## ScVNi2Sn2 [Pmn21]
r²SCAN results
shear modulus G: 67.8 GPa
Young modulus: 172 GPa
Poisson's ratio (μ): 0.27
ρ: 7.11 g/cm³
bulk modulus: 125 GPa
universal anisotropy: 0.03

## arsenic triselenide [P21/m]
r2SCAN+rVV10 results
shear modulus G: 19.6 GPa
Young modulus: 48.0 GPa
Poisson's ratio (μ): 0.23
ρ: 5.37 g/cm³
bulk modulus: 23.5 GPa
universal anisotropy: 2.3
experiment: As2Se3 (amorphous): shear modulus 7 GPa (solid-like (unrelaxed) modulus of the glass), Young's modulus 17.39 GPa, Poisson's ratio 0.294 (298 K), bulk modulus 14 GPa (adiabatic); As2Se3 (amorphous, glass): density 4.64 g/cm³

## Ba5Ru2O10 [C2221]
r²SCAN results
shear modulus G: 37.8 GPa
Young modulus: 98.7 GPa
Poisson's ratio (μ): 0.31
ρ: 6.29 g/cm³
bulk modulus: 81.6 GPa
universal anisotropy: 0.42

## MgMnP2O7 [P-1]
r2SCAN+U results
shear modulus G: 59.2 GPa
Young modulus: 153 GPa
Poisson's ratio (μ): 0.29
ρ: 3.47 g/cm³
bulk modulus: 119 GPa
universal anisotropy: 0.79

## C32H36N2 [P-1]
r2SCAN+rVV10 results
shear modulus G: 4.8 GPa
Young modulus: 12.7 GPa
Poisson's ratio (μ): 0.32
ρ: 1.27 g/cm³
bulk modulus: 10.7 GPa
universal anisotropy: 3.2

## CoSn2O5 [Cmcm]
r2SCAN+U results
shear modulus G: 62.3 GPa
Young modulus: 166 GPa
Poisson's ratio (μ): 0.33
ρ: 5.98 g/cm³
bulk modulus: 161 GPa
universal anisotropy: 0.51

## YZr2Rh2 [I4/mmm]
r²SCAN results
shear modulus G: 28.2 GPa
Young modulus: 78.6 GPa
Poisson's ratio (μ): 0.39
ρ: 7.25 g/cm³
bulk modulus: 120 GPa
universal anisotropy: 0.47

## Sc2MgNi3 [P4/mmm]
r²SCAN results
shear modulus G: 46.0 GPa
Young modulus: 120 GPa
Poisson's ratio (μ): 0.31
ρ: 5.35 g/cm³
bulk modulus: 106 GPa
universal anisotropy: 0.30